Calculated properties

## transition state of the first step in aqueous-phase Si-N cleavage of the SiCN model compound Si(NH2)3-N(CH3)2 by HF plus H3O⁺, 3 further explicit waters, etchant at 1 mol/L, its parts already together, associative path; at this point: Si-F forms
ωB97M-V/SMD//B3LYP-D4 results
bond order (Wiberg) of the Si–N linkage to the departing fragment: 0.53
IAO partial charge of the central Si: 1.76 e
leaving-nitrogen IAO charge: -0.49 e
Wiberg bond index of the forming Si–F bond: 0.13

## one N atom replacing one O atom in a-InGaZnO4 at a reduced density of 5.53 g/cm³, fourfold O site in the pristine host with Zn at 1.98 Å and In at 2.15, 2.40 and 2.40 Å, EF = EC, ½N2 and ½O2 as references
DFT (r2SCAN) results
remark: a learned potential made the glass; not checked against measurements, and a related check on crystals missed; one site in one model
E_form, charge state +1: 4.69 eV
E_form, charge state -1: 4.14 eV

## fluorine interstitial defect in amorphous In-Ga-Zn oxide of metal composition In:Ga:Zn = 5:1:6, defect charge -1, fluoride anion with Ga–F and Zn–F bonds of 1.98 and 2.30 Å, respectively
DFT (r2SCAN) results
remark: a learned potential made the glass
highest harmonic wavenumber of the defect with the host atoms frozen: 326 cm^-1
Bader charge on that F atom: -0.81 e

## single Nb adatom on monolayer h-BN, without surface reaction
DFT-PBEsol results
remark: the same calculation in r2SCAN+rVV10 missed its lab check; the program warned about an electronic state
binding energy relative to the free atom (positive = bound): 1.12 eV